With r2SCAN ΔSCF on r2SCAN+rVV10 geometries, we obtain for a surface Al atom (bonded to H and 3 O; 0.3 Å above the adsorbate-free surface's top heavy atom) beside intact adsorbed trisilylamine on bare α-Al2O3(0001) (coverage 0.73 per nm²) (remark: its lab check passed, but had no case like this; its calibration, in a metal, may not carry over; at best metastable, as a reacted form is lower) an Al 2p3/2 core-level binding energy (CLBE, from the surface's pre-adsorption vacuum level, aligned to one measured peak) of 78.28 eV.